Simulation summary

r²SCAN ΔSCF on r²SCAN+rVV10 geometries run on bare RuAl(110), Ru atom (bonded to 10 C) of intact adsorbed RuCp2, coverage 1.00 per nm² (remark: not checked against measurements; at best metastable, as a reacted form is lower; a charge-transfer final state, so the main line may lie higher; less sure for a transition metal in a compound) finished: core-level Ru 3d5/2 binding-energy shift (relative to Ru bonded to 10 C in gaseous RuCp2, after adding the adsorbate-free surface's work function) = -0.55 eV, final-state (screening) part of the Ru 3d5/2 shift (relative to Ru bonded to 10 C in gaseous RuCp2, after adding the adsorbate-free surface's work function) = -1.99 eV
transition-state theory on r²SCAN+rVV10 run on organosilicate glass (SiCOH) with 25% of the bridging O atoms replaced by CH₂ (Si₃₂C₁₆O₄₈H₃₂ supercell), one Kr atom (remark: not checked against measurements; the glass is a bond-switching model; may hold only below about 10^5 Pa; uncertain by an order of magnitude or more; a real film may be far more permeable) finished: 5-cell median of log₁₀ permeability at 25 °C in the dilute limit, with permeability in mol·m/(m²·s·Pa) = -29.7
r²SCAN+rVV10 run on RP Sr₅Ti₄O₁₃, (001) film clamped to the lattice of SrMoO3, space group Cmc21 (remark: not checked against measurements) finished: effective coordination number (ECoN) of Ti = 5.7, Δr_max(Ti) from the ideal site = 0.13 Å, Δr_max(O) from the ideal site = 0.09 Å
HSE06 on r²SCAN geometries run on amorphous InGaZnO₄, O atom (bonded to 3 In and 1 Zn; 3.45 Å from the defect) at interstitial H (charge +1; as a hydroxyl; nearest metals In at 2.5 Å, In at 2.7 Å, In at 2.7 Å, Ga at 2.7 Å and Ga at 2.8 Å) (remark: such values missed their lab check; a learned potential made the glass) finished: nuclear quadrupole coupling constant C_Q of ¹⁷O = -3.24 MHz